compound & case & functional & independent-particle refractive index in the long-wavelength limit & long-wavelength birefringence in the independent-particle approximation & observed \\
\hline
smirnite (Bi$_2$O$_5$Te) & gap: HSE06, wavelength: 633, thickness: 500 & r2SCAN with independent particles and HSE06's gap, at long wavelengths & 2.187 & 0.051 & refractive index 2.35 (smirnite, at 589 nm, least principal value) \\